## Cu5Ir (C2/m)
PBE results
density of states within about 0.2 eV of the Fermi level: 0.570 states/eV per atom